DFT results

According to DFT (PBEsol), TaZr2N3 (space group #139) (+4.5% uniaxial strain along [100], other dimensions held) has a D(E) averaged from about 0.2 eV below to about 0.2 eV above E_F of 0.386 states/eV per atom and a σ_uniaxial (tensile > 0) of 18.73 GPa.

According to r2SCAN meta-GGA, BiPb (space group R-3m) (remark: doubtful) has a D(E) averaged from about 0.2 eV below to about 0.2 eV above E_F of 0.668 states/eV per atom.

At the PET-OMAD-S (machine-learned potential) level, Ca5CdO6 (space group #8) (-1.5% uniaxial strain along [100]) shows a strain energy of 1.330 meV per atom and a σ_uniaxial (tensile > 0) of -1.756 GPa.

According to HSE06@PBE, Zn3As2O8 (space group #15) has a calculated minimum vertical band gap of 4.174 eV.

At the DFT (PBE) level, elemental ruthenium (space group #194) (remark: without LO-TO splitting) shows a highest Γ-point phonon frequency of 222 cm^-1.

At the PBE+SOC level, rutile germanium(IV) oxide (space group #136) (at 3 GPa) shows a m_e* of 0.24 m_e.

At the DFT (PBE) level, rock-salt ZrN (space group Fm-3m) shows a D(E) averaged from about 0.4 eV below to about 0.4 eV above E_F of 0.319 states/eV per atom.

According to DFT (PBEsol), Au2CuSn (space group #12) (at 0.5 GPa) has an average volume per atom of 17.3 Å3/atom.

According to DFT (PBEsol), GaAlCO (space group P3m1) has a lowest ω_opt(Γ) (< 0 if imaginary) of 154.4 cm^-1.

According to PET-MAD-S 1.6 (machine-learned potential), MgZn2O3 (space group #156) has an average volume per atom of 11.8 Å3/atom.

According to PET-OMat-S (machine-learned potential), B2NAs (space group #115) has an average volume per atom of 9.7 Å3/atom.

According to DFT (PBEsol), InGaNAs (space group R3m) has a formation energy per atom of -0.11 eV per atom.

At the DFT-LDA level, lanthanum yttriate (space group #164) (+3.6% biaxial strain in the (0001) plane, other dimensions held) shows a static k value of 40.2. As measured, LaYO3 (Pnma) has a static permittivity of 29 (film, La2O3 and Y2O3 combined 1:1).

At the DFT (PBEsol) level, GaAl2PAs2 (space group P3m1) shows a static k value of 12.3.

According to DFT (PBE), TaNbN2 (space group #164) (+1.2% biaxial strain in the (0001) plane) has an average volume per atom of 10.9 Å3/atom.

At the DFT (PBE) level, rock-salt titanium(III) nitride (+1% uniaxial strain along [001]) shows a lowest ω_opt(Γ) (< 0 if imaginary) of 477.3 cm^-1.

According to DFT (PBE), Sr2Cu2SiGe (space group #25) (+2% biaxial strain in the (001) plane) has a calculated bandgap of 0.00 eV.

According to MACE-MPA-0 (machine-learned potential), Ga2AlP2As (space group #156) has a lowest ω_opt(Γ) (< 0 if imaginary) of 66.43 cm^-1.

According to DFT-LDA, Janus SnSSe (space group #156) (-0.75% biaxial strain in the (0001) plane) has a m_e* of 0.28 m_e.

According to DFT (PBEsol), AgCu2Sn (space group #31) (+0.5% biaxial strain in the (001) plane) has an average volume per atom of 15.4 Å3/atom.

According to r2SCAN meta-GGA, a sheet of MoSeTe (remark: doubtful) has an ionization energy of 5.70 eV.

According to DFT (PBEsol), NaLiTa2Se6 (space group R32) has a D_calc of 6.324 g cm⁻³, a ⟨d_NN⟩ of 2.555 angstrom, an a of 6.844 angstrom, a cell length c of 16.81 angstrom and an average Se-site bond length (first coordination sphere) of 2.542 angstrom.

According to DFT-LDA, Ga8Te3Se3S2 (space group Pm) (remark: doubtful: it includes the strain energy of another functional's geometry) has a formation energy per atom of -0.46 eV per atom.

At the DFT (PBEsol) level, Pb3SSeTe (space group #107) (remark: doubtful: the gap is so narrow that the bands may be inverted) shows a m_e* of 0.46 m_e.